Relaxed structures from a DFT study of Ru(Me-amd)2(CO)2 adsorbed on Ru(10-15) precovered with 5.9 CH3 per nm²

They can include metastable forms and reference structures, such as a clean host or a free molecule. Learned potentials proposed many of the starting structures, and made any amorphous part.

A slab (C20H48N4O2Ru101), relaxed in rev-vdW-DF2 with the first 50 atoms held:
175
Lattice="14.2115 0 0 -6.4626 11.9131 0 0 0 30" pbc="T T F"
Ru 7.378 0.919 6
Ru 6.086 3.301 6
Ru 4.793 5.684 6
Ru 3.501 8.067 6
Ru 2.208 10.449 6
Ru 0.273 0.148 6.134
Ru -1.02 2.53 6.134
Ru -2.312 4.913 6.134
Ru -3.605 7.296 6.134
Ru -4.897 9.678 6.134
Ru 4.793 1.058 6.803
Ru 3.501 3.441 6.803
Ru 2.208 5.824 6.803
Ru 0.916 8.206 6.803
Ru -0.377 10.589 6.803
Ru 11.899 0.287 6.937
Ru 10.607 2.67 6.937
Ru 9.314 5.053 6.937
Ru 8.022 7.435 6.937
Ru 6.729 9.818 6.937
Ru 2.208 1.198 7.607
Ru 0.916 3.581 7.607
Ru -0.377 5.963 7.607
Ru -1.669 8.346 7.607
Ru -2.962 10.729 7.607
Ru 9.314 0.427 7.741
Ru 8.022 2.81 7.741
Ru 6.729 5.192 7.741
Ru 5.437 7.575 7.741
Ru 4.144 9.957 7.741
Ru -0.377 1.338 8.411
Ru -1.669 3.72 8.411
Ru -2.962 6.103 8.411
Ru -4.254 8.485 8.411
Ru -5.547 10.868 8.411
Ru 6.729 0.567 8.544
Ru 5.437 2.949 8.544
Ru 4.144 5.332 8.544
Ru 2.852 7.714 8.544
Ru 1.559 10.097 8.544
Ru 11.25 1.477 9.214
Ru 9.957 3.86 9.214
Ru 8.665 6.242 9.214
Ru 7.372 8.625 9.214
Ru 6.08 11.008 9.214
Ru 4.144 0.706 9.348
Ru 2.852 3.089 9.348
Ru 1.559 5.471 9.348
Ru 0.267 7.854 9.348
Ru -1.026 10.237 9.348
Ru 8.654 1.617 10.012
Ru 7.372 4.005 10.027
Ru 6.094 6.389 10.012
Ru 4.778 8.768 9.989
Ru 3.502 11.154 10.004
Ru 1.585 0.842 10.121
Ru 0.28 3.226 10.11
Ru -1.018 5.611 10.13
Ru -2.3 7.995 10.138
Ru -3.582 10.361 10.127
Ru 6.057 1.737 10.828
Ru 4.77 4.133 10.814
Ru 3.466 6.529 10.778
Ru 2.183 8.909 10.777
Ru 0.892 11.297 10.777
Ru 11.877 3.347 10.945
Ru 10.584 5.729 10.931
Ru 9.307 8.129 10.923
Ru 8.007 10.543 10.898
Ru 13.161 0.963 10.951
Ru 3.453 1.902 11.64
Ru 2.165 4.274 11.608
Ru 0.879 6.655 11.621
Ru -0.381 9.042 11.647
Ru 10.57 1.119 11.687
Ru 9.321 3.481 11.678
Ru 6.725 8.302 11.68
Ru 5.424 10.651 11.697
Ru -1.686 11.453 11.664
Ru 7.943 5.843 11.794
Ru 0.861 1.991 12.332
Ru -0.43 4.41 12.307
Ru -1.71 6.712 12.333
Ru -2.973 9.061 12.421
Ru -4.26 11.549 12.375
Ru 7.994 1.255 12.506
Ru 6.662 3.594 12.473
Ru 5.338 6.062 12.455
Ru 4.143 8.339 12.46
Ru 2.787 10.773 12.465
Ru 12.624 2.169 13.134
Ru 8.658 9.312 13.076
Ru 11.379 4.529 13.154
Ru 9.9 6.922 13.155
Ru 7.38 11.692 13.181
Ru 4.225 3.884 13.309
Ru 2.728 6.182 13.348
Ru 1.679 8.651 13.282
Ru 0.198 10.941 13.324
Ru 5.407 1.452 13.405
C 8.265 5.433 13.883
H 8.214 4.348 14.117
H 1.14 2.43 14.276
H 9.361 5.531 14.295
H 6.055 7.14 14.287
C 5.184 7.836 14.286
H 3.408 10.932 14.28
H 9.807 2.065 14.402
H -0.623 8.732 14.444
C -4.513 11.307 14.358
C 8.779 1.694 14.457
C 0.04 2.654 14.476
H -1.325 7.089 14.547
N -2.704 8.728 14.512
H 5.631 8.815 14.517
H 11.487 0.932 14.575
H 7.604 5.961 14.58
C 2.774 10.028 14.617
C 12.332 0.204 14.655
H 2.976 3.544 14.715
Ru -2.636 10.865 14.744
H 5.353 11.144 14.658
H 0.004 3.718 14.762
C 2.691 4.647 14.834
N 9.156 8.411 14.817
C -1.424 8.149 14.907
H 8.167 2.46 14.951
H 6.506 3.934 15.021
C 5.489 4.35 15.013
H 1.61 4.537 14.964
C 1.695 7.146 15.032
C -3.781 7.923 15.035
O -5.546 11.6 15
H 8.758 0.78 15.068
H 4.502 7.521 15.091
H 1.154 8.143 15.099
H 3.522 9.409 15.13
N 4.376 0.915 15.16
C 11.408 3.986 15.202
H 5.558 5.431 15.19
H 0.906 6.426 15.288
N -0.392 11.225 15.273
C 5.745 0.721 15.428
H -0.179 2.036 15.36
H 2.103 10.474 15.353
H 11.62 2.935 15.452
H 12.862 0.361 15.606
H 7.316 8.959 15.634
H 2.512 1.691 15.727
H 10.432 4.238 15.651
H -2.012 4.592 15.676
H 3.142 4.998 15.774
H 2.436 7.208 15.845
H 4.967 3.925 15.878
C 8.175 8.335 15.9
H -1.303 8.135 16.003
C 3.535 1.636 16.115
H 7.813 7.31 16.088
H -2.683 6.481 16.238
H 3.899 2.645 16.331
C -3.546 7.145 16.312
H 0.304 9.519 16.308
H 6.223 2.532 16.513
H 9.796 6.515 16.536
C -3.124 10.578 16.495
C 0.121 10.582 16.489
C 6.37 1.451 16.588
H 7.446 1.265 16.655
H 8.615 8.727 16.831
H 1.068 11.033 16.83
H 3.503 1.08 17.067
H -3.389 7.826 17.167
H -0.604 10.67 17.315
H 5.908 1.118 17.536
O -3.532 10.364 17.569

A slab (C20H48N4O2Ru101), relaxed in rev-vdW-DF2 with the first 50 atoms held:
175
Lattice="14.2115 0 0 -6.4626 11.9131 0 0 0 30" pbc="T T F"
Ru 7.378 0.919 6
Ru 6.086 3.301 6
Ru 4.793 5.684 6
Ru 3.501 8.067 6
Ru 2.208 10.449 6
Ru 0.273 0.148 6.134
Ru -1.02 2.53 6.134
Ru -2.312 4.913 6.134
Ru -3.605 7.296 6.134
Ru -4.897 9.678 6.134
Ru 4.793 1.058 6.803
Ru 3.501 3.441 6.803
Ru 2.208 5.824 6.803
Ru 0.916 8.206 6.803
Ru -0.377 10.589 6.803
Ru 11.899 0.287 6.937
Ru 10.607 2.67 6.937
Ru 9.314 5.053 6.937
Ru 8.022 7.435 6.937
Ru 6.729 9.818 6.937
Ru 2.208 1.198 7.607
Ru 0.916 3.581 7.607
Ru -0.377 5.963 7.607
Ru -1.669 8.346 7.607
Ru -2.962 10.729 7.607
Ru 9.314 0.427 7.741
Ru 8.022 2.81 7.741
Ru 6.729 5.192 7.741
Ru 5.437 7.575 7.741
Ru 4.144 9.957 7.741
Ru -0.377 1.338 8.411
Ru -1.669 3.72 8.411
Ru -2.962 6.103 8.411
Ru -4.254 8.485 8.411
Ru -5.547 10.868 8.411
Ru 6.729 0.567 8.544
Ru 5.437 2.949 8.544
Ru 4.144 5.332 8.544
Ru 2.852 7.714 8.544
Ru 1.559 10.097 8.544
Ru 11.25 1.477 9.214
Ru 9.957 3.86 9.214
Ru 8.665 6.242 9.214
Ru 7.372 8.625 9.214
Ru 6.08 11.008 9.214
Ru 4.144 0.706 9.348
Ru 2.852 3.089 9.348
Ru 1.559 5.471 9.348
Ru 0.267 7.854 9.348
Ru -1.026 10.237 9.348
Ru 8.67 1.626 10.018
Ru 7.37 4.003 10.008
Ru 6.091 6.391 10.008
Ru 4.795 8.763 10.012
Ru 3.497 11.149 10.004
Ru 1.565 0.849 10.125
Ru 0.288 3.224 10.122
Ru -1.022 5.623 10.12
Ru -2.309 7.989 10.118
Ru -3.593 10.375 10.121
Ru 6.066 1.751 10.785
Ru 4.786 4.134 10.794
Ru 3.49 6.525 10.799
Ru 2.191 8.904 10.779
Ru 0.918 11.297 10.779
Ru 13.162 1.001 10.926
Ru 11.878 3.355 10.942
Ru 10.586 5.748 10.919
Ru 9.307 8.125 10.947
Ru 8.005 10.516 10.93
Ru 3.467 1.874 11.615
Ru 0.876 6.652 11.629
Ru -0.402 9.023 11.645
Ru -1.677 11.45 11.62
Ru 10.567 1.116 11.723
Ru 9.282 3.505 11.719
Ru 2.198 4.261 11.652
Ru 8.01 5.876 11.718
Ru 6.698 8.256 11.728
Ru 5.43 10.655 11.697
Ru -0.414 4.451 12.299
Ru -4.285 11.538 12.335
Ru 0.843 1.977 12.373
Ru -1.755 6.759 12.351
Ru -3.013 9.149 12.378
Ru 7.992 1.257 12.456
Ru 6.717 3.578 12.461
Ru 5.401 6.009 12.485
Ru 4.097 8.434 12.485
Ru 2.814 10.767 12.493
Ru 11.343 4.527 13.118
Ru 10.003 6.924 13.142
Ru 8.687 9.362 13.106
Ru 7.386 11.63 13.112
Ru 12.602 2.232 13.156
Ru 0.258 10.959 13.232
Ru 4.2 3.855 13.27
Ru 2.834 6.121 13.303
Ru 1.591 8.593 13.265
Ru 5.468 1.413 13.371
H 1.178 2.311 14.325
C -3.725 10.197 14.286
C 3.425 9.6 14.379
H -2.679 9.778 14.38
H -3.604 11.301 14.438
C 0.07 2.495 14.54
H 5.707 6.202 14.472
H 4.411 9.071 14.519
H 3.645 10.687 14.543
C 4.789 5.531 14.625
C 11.184 3.248 14.816
C 1.494 6.912 14.849
H 0.653 7.681 14.831
H 11.513 2.154 14.868
C 4.193 2.254 14.94
H 3.365 3.042 14.894
H 0.049 3.522 14.941
H 0.916 5.976 14.937
H 7.586 9.372 14.943
C 7.271 10.457 14.875
H 10.094 3.174 14.96
C 6.318 0.319 15.064
H 3.598 1.336 15.094
H 4.029 6.216 15.091
C 9.292 6.56 15.071
H 6.193 10.431 15.108
H 0.607 11.344 15.085
H 8.321 7.051 15.242
H 2.769 9.281 15.209
H -4.272 9.808 15.162
H -0.159 1.776 15.344
H 9.186 5.482 15.264
H 5.11 4.844 15.425
H 6.922 1.099 15.556
H 11.675 3.756 15.662
H 10.054 6.989 15.748
H 7.825 10.992 15.667
H -0.963 11.908 15.728
H 4.78 2.478 15.843
H 2.077 7.09 15.768
H 1.159 9.778 16.921
H 2.223 11.113 17.441
H 2.703 9.42 17.734
C 1.847 10.114 17.722
H 6.637 0.983 18.4
O -2.067 8.253 18.4
H 8.344 0.856 18.877
N 1.2 10.119 19.003
C -1.142 8.417 19.082
C 7.314 0.689 19.22
O 1.634 6.18 19.189
C 1.098 7.115 19.624
C 0.627 11.168 19.598
H 7.118 1.352 20.072
Ru 0.306 8.685 20.227
N -0.174 10.744 20.572
H 5.043 0.441 21.187
H 3.185 10.13 21.389
C -0.75 11.576 21.597
N 1.588 8.918 21.915
H -1.969 6.622 21.968
N -0.341 7.916 22.069
H 6.476 0.168 22.221
C 2.701 9.749 22.299
H -1.354 10.946 22.265
C -1.57 7.414 22.618
H -2.347 8.199 22.693
C 0.677 8.432 22.756
H 3.467 9.188 22.866
H 2.402 10.624 22.907
H -1.428 6.985 23.624
C 0.764 8.497 24.253
H 1.8 8.648 24.577
H 0.159 9.33 24.644
H 0.387 7.572 24.709

A slab (C10H30Ru100), relaxed in rev-vdW-DF2 with the first 50 atoms held:
140
Lattice="14.2115 0 0 -6.4626 11.9131 0 0 0 30" pbc="T T F"
Ru 7.378 0.919 6
Ru 6.086 3.301 6
Ru 4.793 5.684 6
Ru 3.501 8.067 6
Ru 2.208 10.449 6
Ru 0.273 0.148 6.134
Ru -1.02 2.53 6.134
Ru -2.312 4.913 6.134
Ru -3.605 7.296 6.134
Ru -4.897 9.678 6.134
Ru 4.793 1.058 6.803
Ru 3.501 3.441 6.803
Ru 2.208 5.824 6.803
Ru 0.916 8.206 6.803
Ru -0.377 10.589 6.803
Ru 11.899 0.287 6.937
Ru 10.607 2.67 6.937
Ru 9.314 5.053 6.937
Ru 8.022 7.435 6.937
Ru 6.729 9.818 6.937
Ru 2.208 1.198 7.607
Ru 0.916 3.581 7.607
Ru -0.377 5.963 7.607
Ru -1.669 8.346 7.607
Ru -2.962 10.729 7.607
Ru 9.314 0.427 7.741
Ru 8.022 2.81 7.741
Ru 6.729 5.192 7.741
Ru 5.437 7.575 7.741
Ru 4.144 9.957 7.741
Ru -0.377 1.338 8.411
Ru -1.669 3.72 8.411
Ru -2.962 6.103 8.411
Ru -4.254 8.485 8.411
Ru -5.547 10.868 8.411
Ru 6.729 0.567 8.544
Ru 5.437 2.949 8.544
Ru 4.144 5.332 8.544
Ru 2.852 7.714 8.544
Ru 1.559 10.097 8.544
Ru 11.25 1.477 9.214
Ru 9.957 3.86 9.214
Ru 8.665 6.242 9.214
Ru 7.372 8.625 9.214
Ru 6.08 11.008 9.214
Ru 4.144 0.706 9.348
Ru 2.852 3.089 9.348
Ru 1.559 5.471 9.348
Ru 0.267 7.854 9.348
Ru -1.026 10.237 9.348
Ru 8.66 1.62 10.008
Ru 7.391 4.021 10.037
Ru 6.102 6.381 10.035
Ru 4.778 8.762 10.004
Ru 3.503 11.151 10.01
Ru 1.583 0.845 10.121
Ru 0.276 3.232 10.106
Ru -1.034 5.613 10.113
Ru -2.307 7.997 10.121
Ru -3.609 10.384 10.114
Ru 6.089 1.749 10.788
Ru 4.778 4.146 10.805
Ru 3.465 6.526 10.798
Ru 2.189 8.897 10.777
Ru 0.904 11.303 10.788
Ru 13.192 0.966 10.937
Ru 11.887 3.358 10.933
Ru 10.587 5.75 10.916
Ru 9.295 8.127 10.94
Ru 8.005 10.506 10.917
Ru 2.172 4.285 11.6
Ru 0.878 6.63 11.596
Ru -0.403 9.019 11.646
Ru -1.701 11.415 11.643
Ru 10.58 1.12 11.705
Ru 3.461 1.902 11.65
Ru 9.337 3.499 11.704
Ru 6.712 8.3 11.693
Ru 5.414 10.642 11.712
Ru 7.977 5.868 11.874
Ru 0.894 2.013 12.337
Ru -0.444 4.389 12.348
Ru -1.732 6.773 12.337
Ru -2.991 9.18 12.335
Ru -4.312 11.53 12.346
Ru 8.022 1.262 12.5
Ru 6.659 3.604 12.47
Ru 5.332 6.062 12.496
Ru 4.13 8.345 12.497
Ru 2.807 10.744 12.471
Ru 12.603 2.155 13.095
Ru 11.308 4.606 13.146
Ru 10.02 7.009 13.086
Ru 8.734 9.377 13.088
Ru 7.4 11.741 13.12
Ru 5.409 1.401 13.228
Ru 0.268 10.919 13.231
Ru 4.209 3.788 13.28
Ru 1.575 8.609 13.255
Ru 2.744 6.118 13.371
C 8.238 5.996 14.069
C 0.033 3.124 14.278
H 0.192 4.239 14.346
C 5.131 7.85 14.339
H 1.053 2.67 14.406
C 8.766 1.662 14.482
H 6.918 3.575 14.54
H 8.463 5.022 14.52
H 7.296 6.385 14.472
H 5.459 6.787 14.533
H 6.016 8.488 14.506
H 3 10.926 14.51
H 9.736 1.173 14.647
H 8.917 2.741 14.635
C 5.854 3.204 14.634
H 8.952 6.742 14.627
C 2.069 10.278 14.613
C 12.714 0.293 14.836
H 0.668 7.896 14.814
H 12.004 1.171 14.901
C 1.442 7.043 14.887
H 5.988 2.125 15.006
H 3.264 3.593 14.99
C 3.004 4.712 15.024
H 0.747 6.203 15.031
H 1.28 11 15.014
H 5.608 11.327 15.007
H 4.376 8.031 15.123
H 8.044 1.291 15.227
H -0.537 2.863 15.186
C 11.205 4.471 15.233
H 1.981 4.639 15.416
H 5.472 3.736 15.52
H 2.308 9.626 15.47
H 11.014 3.432 15.551
H -2.039 4.806 15.642
H 10.415 5.119 15.641
H 13.442 0.419 15.657
H 3.653 5.159 15.795
H 2.007 7.227 15.816
